The (110) facet of BaCaZnAs2 (barium calcium zinc arsenide) (Cmc2_1) (12.5 Å thick film) was studied in TM, where its electron affinity χ equals 1.89 eV.
Within r2SCAN, the (010) surface of Ti4TaRu (C2/m) (8.9 Å film) is found to have a work function Φ of 4.48 eV.
Mn2Fe3Pd intermetallic (C2/m) was studied in MACE-MPA-0 (machine-learned potential), where its G_VRH equals 75.54 GPa, its Young's modulus (Voigt–Reuss–Hill average) equals 182.9 GPa, its VRH Poisson's ratio equals 0.210, its longitudinal wave speed c_L in a polycrystal equals 4.895 km s⁻¹, its speed of sound (shear waves, polycrystal) equals 2.964 km s⁻¹ and its elastic-constant Debye temperature T_D equals 421.9 K.
Within vdW-DF2, the (110) facet of Ir4Ni5 intermetallic (I4/mmm) (11.0 Å thick film) is found to have a work function Φ of 5.09 eV.
A neutral vanadium antisite on the copper site in A-site-ordered perovskite AgCu3V4O12 (pure-element reservoirs, 40-atom supercell) was studied in r2SCAN (remark: doubtful: the cells may be in different spin or electronic states, so their differences needn't come from the stated change), where its formation energy E_f equals -4.85 eV.
Ge_As in CaCu2As2 (calcium copper arsenide) (P-3m1) (substituted fraction x = 1/18) was studied in r2SCAN, where its ΔE_sub equals 0.85 eV.
Within HISS, a (110)-cut slab of RuIr8 intermetallic (slab thickness ca. 12 Å, Miller indices {100} in the underlying cubic lattice, Ni substitution at the outermost Ir positions) is found to have a work function Φ of 4.71 eV.
Within AK13, neutral Co_Y in Y2CoNiO6 (yttrium cobalt nickel oxide) (R-3) (40-atom supercell) (remark: doubtful: the moment doesn't fit the electron count, so bands are partly filled on this k-mesh) is found to have a calculated max. energy gap near E_F of 0.365 eV and a calculated energy gap between occupied and unoccupied states of 0.000 eV.